- GaAs(110)/AlAs(110) heterojunction: r2SCAN+rVV10 with dielectric-dependent hybrid r2SCAN band edges ΔEv (GaAs relative to AlAs) 0.68 eV; vs expt.: the interface of GaAs with AlAs: valence band offset 0.46 eV (in size, photoemission)